{"formula": "Ta₂W₃Mo₃", "sg": "Pmm2", "case": "neutral Ta vacancy (V_Ta) (next to 4 Mo, 4 Ta and 6 W), 32-atom cell", "xc": "r²SCAN", "density of states within about 0.4 eV of the Fermi energy [states/eV per atom]": 0.543}